When Sn7In2Ba3 in R-3m, No. 166 is calculated with r2SCAN, the mean atomic volume is 32 Å3/atom.
We ran r2SCAN on Na2Au3Si2 in C2/m and found that its mean atomic volume is 19 Å3/atom.